Calculated properties

Compound  Space group  System  Functional  Remark  Result
tetragonal Mg₄CuGa  #97  -  DFT-r2SCAN  -  density of states N(E) averaged over approximately E_F ± 0.2 eV 0.340 states/eV per atom
hexagonal Sc₂PtPdGa₂  #187  -  DFT-PBEsol  -  density of states N(E) averaged over approximately E_F ± 0.2 eV 0.437 states/eV per atom; G_Hill 52.10 GPa; polycrystalline Young's modulus (Hill) 137.5 GPa; C11 260.8 GPa; C12 134.1 GPa; C13 72.14 GPa
cubic MnFe₂Si  #225  +3% (001) biaxial strain, out-of-plane dimension fixed  DFT-PBEsol  -  density of states N(E) averaged over approximately E_F ± 0.2 eV 0.968 states/eV per atom; average electron speed at the Fermi level 1.342 10⁵ m/s; spin polarisation in the vicinity of the Fermi level 95.65 %; maximum local spin moment 2.471 μB; total energy per atom referenced to zero strain 28.65 meV atom⁻¹; average of the two in-plane principal stresses (tension taken as positive) 14.00 GPa
bcc elemental silver  -  under 5 GPa  rSCAN  -  density of states N(E) averaged over approximately E_F ± 0.2 eV 0.266 states/eV per atom; average electron speed at the Fermi level 14.45 10⁵ m/s
trigonal La₂SbBr₂  #164  -  r2SCAN+D3(BJ)  -  density of states N(E) averaged over approximately E_F ± 0.2 eV 0.390 states/eV per atom
tetragonal GdPd₂Si₂  #139  -1.5% [001] uniaxial strain  optPBE-vdW  -  density of states N(E) averaged over approximately E_F ± 0.2 eV 0.548 states/eV per atom; spin polarisation in the vicinity of the Fermi level -16.63 %; maximum local spin moment 6.771 μB; total energy per atom referenced to zero strain 1.303 meV atom⁻¹; uniaxial stress (tension positive) -1.433 GPa
Co3Si  Fm-3m  on the lattice of Ru3Si  DFT (LDA)  -  density of states N(E) averaged over approximately E_F ± 0.2 eV 1.705 states/eV per atom; average electron speed at the Fermi level 1.744 10⁵ m/s; spin polarisation in the vicinity of the Fermi level -73.50 %; maximum local spin moment 1.703 μB
TiTcNiAl  F-43m  -  WC  -  density of states N(E) averaged over approximately E_F ± 0.2 eV 0.171 states/eV per atom; average electron speed at the Fermi level 2.754 10⁵ m/s
cubic Hf₂Zr₆ON  #225  -1% [110] uniaxial strain  DFT-PBEsol  -  density of states N(E) averaged over approximately E_F ± 0.2 eV 0.762 states/eV per atom; total energy per atom referenced to zero strain 1.225 meV atom⁻¹; uniaxial stress (tension positive) -2.073 GPa
Sr2NiO2ClI  I4mm  -  DFT-r2SCAN  -  density of states N(E) averaged over approximately E_F ± 0.2 eV 0.281 states/eV per atom; spin polarisation in the vicinity of the Fermi level -68.32 %; maximum local spin moment 1.092 μB
Ga3BN3P  Cm  at 9 GPa  v2-sregTM  -  density of states N(E) averaged over approximately E_F ± 0.2 eV 0.024 states/eV per atom
monoclinic Mn₂Pd₃Ni  #12  -0.8% [010] uniaxial strain  DFT-PBEsol  -  density of states N(E) averaged over approximately E_F ± 0.2 eV 0.727 states/eV per atom; spin polarisation in the vicinity of the Fermi level -14.06 %; maximum local spin moment 3.719 μB; total energy per atom referenced to zero strain 0.354 meV atom⁻¹; uniaxial stress (tension positive) -0.947 GPa
tetragonal InAl₃P₄  #139  -  DFT (LDA)  -  density of states N(E) averaged over approximately E_F ± 0.2 eV 0.436 states/eV per atom
trigonal W₂SnS₆  #156  -  rSCAN  -  density of states N(E) averaged over approximately E_F ± 0.2 eV 0.044 states/eV per atom
hexagonal Sc₃AuGa₃Ge₂  #189  -  SG4  -  density of states N(E) averaged over approximately E_F ± 0.2 eV 0.527 states/eV per atom
rhombohedral SnZn₃Se₃Te  #160  -  WC  -  density of states N(E) averaged over approximately E_F ± 0.2 eV 0.170 states/eV per atom
LiAg3  Pm-3m  -  MS-PBEl  doubtful  density of states N(E) averaged over approximately E_F ± 0.2 eV 0.272 states/eV per atom
Y2ZrO3  P-3m1  -  DFT-HSE06  -  density of states N(E) averaged over approximately E_F ± 0.2 eV 0.286 states/eV per atom
monoclinic Ge₇C  #6  -  optB88-vdW  -  density of states N(E) averaged over approximately E_F ± 0.2 eV 0.095 states/eV per atom
Ru2IrO6  P-3m1  -  DFT-HSE06  -  density of states N(E) averaged over approximately E_F ± 0.2 eV 0.232 states/eV per atom
monoclinic MoCuCo  #11  in the unit cell of MoIrCo  DFT-HSE06  -  density of states N(E) averaged over approximately E_F ± 0.2 eV 0.337 states/eV per atom
cubic IrSn₂  #225  under biaxial strain of -0.8% in the (001) plane  LAK  -  density of states N(E) averaged over approximately E_F ± 0.2 eV 0.372 states/eV per atom; average electron speed at the Fermi level 8.511 10⁵ m/s
IrCo8  I4/mmm  -  DFT (LDA)  -  density of states N(E) averaged over approximately E_F ± 0.2 eV 1.481 states/eV per atom; spin polarisation in the vicinity of the Fermi level -26.76 %; maximum local spin moment 1.497 μB
tetragonal Si₃C₂  #119  -  LDA (VWN)  -  density of states N(E) averaged over approximately E_F ± 0.2 eV 0.415 states/eV per atom
cubic TiNbZn₄  #216  -  TPSS  -  density of states N(E) averaged over approximately E_F ± 0.2 eV 1.115 states/eV per atom
tetragonal SnTe₃  #129  initialized in the P4/nmm phase  DFT (LDA)  -  density of states N(E) averaged over approximately E_F ± 0.2 eV 0.459 states/eV per atom
cubic W₃Au  #223  +1.6% strain along [111], no Poisson relaxation  DFT-PBEsol  doubtful  density of states N(E) averaged over approximately E_F ± 0.2 eV 0.639 states/eV per atom
Ge3Sn  Fm-3m  -  DFT-HSE06  -  density of states N(E) averaged over approximately E_F ± 0.2 eV 0.621 states/eV per atom
rhombohedral PtCo₃Ni  #160  +1.5% [010] uniaxial strain  DFT (LDA)  -  density of states N(E) averaged over approximately E_F ± 0.2 eV 1.207 states/eV per atom; spin polarisation in the vicinity of the Fermi level -70.02 %; maximum local spin moment 1.697 μB
cubic Fe₃CoN₄  #215  -  MVS  -  density of states N(E) averaged over approximately E_F ± 0.2 eV 0.580 states/eV per atom
MnNbO3  R-3c  -  DFT-r2SCAN  -  density of states N(E) averaged over approximately E_F ± 0.2 eV 0.252 states/eV per atom; spin polarisation in the vicinity of the Fermi level -98.86 %; maximum local spin moment 4.425 μB
Au2SnBi  Pmmn  -  DFT (LDA)  doubtful: the average over energy may be far from the value at the Fermi level itself, and can even change the other way  density of states N(E) averaged over approximately E_F ± 0.2 eV 0.434 states/eV per atom